Q: What does rVV10 give for trigonal SSe3Te2Ti3 (No. 156)?
A: The elastic stiffness coefficient c33 is 43.77 GPa, the elastic stiffness coefficient c44 is 12.02 GPa and the Poisson's ratio (Hill) is 0.257.

Q: What does DFT-HSE06 give for tetragonal CdSe4Sn3 (No. 123)?
A: The elastic stiffness coefficient c33 is 128.3 GPa, the elastic stiffness coefficient c44 is 18.13 GPa, the Poisson's ratio (Hill) is 0.270, the longitudinal sound speed in the polycrystalline material is 3.855 km s⁻¹, the polycrystalline transverse sound velocity is 2.163 km s⁻¹ and the elastic-constant Debye temperature T_D is 241.1 K.

Task: estimate the DFT-HSE06 result for BaRhCoAs2 (I-4m2).
Answer: elastic stiffness coefficient c33 109.6 GPa, elastic stiffness coefficient c44 49.68 GPa, Poisson's ratio (Hill) 0.246, longitudinal sound speed in the polycrystalline material 4.591 km s⁻¹, polycrystalline transverse sound velocity 2.663 km s⁻¹ and elastic-constant Debye temperature T_D 324.1 K

Task: estimate the DFT-PBEsol result for tetragonal O8PVY2 (No. 119).
Answer: elastic stiffness coefficient c33 345.6 GPa, elastic stiffness coefficient c44 53.68 GPa, Poisson's ratio (Hill) 0.327, longitudinal sound speed in the polycrystalline material 7.049 km s⁻¹, polycrystalline transverse sound velocity 3.575 km s⁻¹ and elastic-constant Debye temperature T_D 513.4 K